rev-vdW-DF2 gives Nb-doped Pt(111) (one substitutional dopant, site 2.3 Å below the surface) a height of Nb relative to the top atomic plane of the clean surface of -2.19 Å, an off-site displacement of Nb of 0.12 Å, a nearest-neighbor Nb–Pt distance of 2.72 Å, a net charge on niobium (Bader partitioning) of 1.67 e and a maximum host-atom displacement of 0.06 Å.